Simulation summary

orthorhombic NaMnH4 (Cmmm), (010) slab, t_film = 13.5 Å by DFT-PBEsol -> DOS within ~0.2 eV of EF 0.219 states/eV per atom, spin polarization near the Fermi level -71.50 %, maximum local spin moment 2.836 μ_B